Computed values

Formula & Space group & Case & Functional & Remark & Result \\
\hline
cubic MgCa$_3$Sr & Pm$\bar{3}$m, No. 221 & Zn on the Mg site, 1 in every 6 substituted & MS0 & doubtful: it includes the strain energy of another functional's geometry & substitution energy 0.02 eV \\
monoclinic HgCu$_2$SiSe$_2$Te$_2$ & C2, No. 5 & - & vdW-DF2 & - & theoretical gap between filled and empty levels 0.076 eV \\
(0 0 1)-oriented tetragonal Ni$_4$SrP$_2$ surface & P4$_2$/mnm, No. 136 & film thickness 8.7 Å & HSE06 & - & work function 3.59 eV \\
Co7Ni2Cu & P3m1 & - & LDA (VWN) & - & density of states within about 0.4 eV of the Fermi level 1.025 states/eV per atom; spin polarisation near the Fermi level -55.12 %; largest spin moment on one atom 1.632 μB \\
(1 1 0)-oriented tetragonal SnVO$_4$ surface & I4$_1$md, No. 109 & film thickness 13.9 Å & BEEF-vdW & - & net magnetic moment 0.16 μB per atom \\
La4PdPtN4 & Cmmm & - & HSE06 & - & theoretical band gap 0.42 eV \\
Zr2InSn & P4/mmm & Pb substituting for In, 1 in 8 & PBEsol & - & density of states within about 0.4 eV of the Fermi level 0.559 states/eV per atom \\
tetragonal Ga$_4$NPAs$_2$ & I$\bar{4}$2m, No. 121 & Pb on the Ga site, 1 in every 16 substituted & PBEsol+D3 & - & theoretical gap between filled and empty levels 0.000 eV \\
hexagonal Al$_3$Ag$_2$Ni & P$\bar{6}$m2, No. 187 & neutral native Al interstitial, supercell of 24 atoms & PBEsol & - & density of states within about 0.4 eV of the Fermi level 0.337 states/eV per atom \\
monoclinic NiCo$_2$Fe$_3$Mn$_6$ & Cm, No. 8 & - & r2SCAN & - & density of states within about 0.4 eV of the Fermi level 1.271 states/eV per atom; energy of mixing from Mn2FeNi and Mn2FeCo in the Cm structure 0.324 meV/atom \\
(1 0 0)-oriented orthorhombic Al$_2$MgBaSi surface & Imm2, No. 44 & film thickness 9.0 Å & optB88-vdW & - & density of states within about 0.2 eV of the Fermi level 0.293 states/eV per atom \\
Sc2ZnGa & Fm-3m & (110) surface, 4.7 Å film & HSE06 & - & work function 3.76 eV \\
(1 1 0)-oriented tetragonal Ti$_2$HfC$_3$ surface & I4/mmm, No. 139 & film thickness 13.3 Å & PBEsol & - & theoretical band gap 0.00 eV \\
orthorhombic NiCo$_3$ & Pmmn, No. 59 & - & r2SCAN+rVV10 & - & volume 10.5 Å³ per atom \\
monoclinic GaInCdO$_4$ & Cm, No. 8 & neutral In monovacancy (6-fold site), supercell of 28 atoms & BEEF-vdW & - & net spin moment of the cell 2.999 μB; largest spin moment on one atom 0.452 μB \\
(0 1 0)-oriented monoclinic CuPdCa$_3$ surface & P2$_1$/m, No. 11 & film thickness 8.3 Å & r2SCAN+SOC & - & work function 2.93 eV \\
orthorhombic ordered RbNa$_2$As$_{0.5}$P$_{0.5}$ & Pmm2, No. 25 & - & HSE06 & - & theoretical band gap 0.66 eV \\
orthorhombic InAl$_5$P$_2$As$_3$Sb & Pmm2, No. 25 & - & PET-OMAD-S (machine-learned potential) & - & longitudinal speed of sound in a polycrystal 5.361 km/s; transverse speed of sound in a polycrystal 2.946 km/s; elastic Debye temperature 340.2 K \\
MgHg3Te4 & Pmn21 & neutral Te vacancy (site 1 of 3), 32-atom cell & HSE06 & - & theoretical widest gap near the Fermi level 1.217 eV; theoretical gap between filled and empty levels 1.217 eV \\
ScAgTe2 & R3m & (11-20) surface, 4.2 Å film & HSE06 & - & theoretical smallest direct gap 2.377 eV \\
HfTaNb & P3m1 & (11-20) surface, 11.7 Å film & r2SCAN & - & surface energy 2.19 J/m² \\
Ni4Co8Pd3Pt & P3m1 & - & PBEsol & - & bulk modulus 227 GPa \\
MoP2 & Cmc21 & - & HSE06 & - & density of states within about 0.4 eV of the Fermi level 0.112 states/eV per atom \\
(0 0 1)-oriented triclinic Ag$_2$Au$_8$Cr surface & P$\bar{1}$, No. 2 & film thickness 7.6 Å & HISS & not the ground state & work function 4.67 eV \\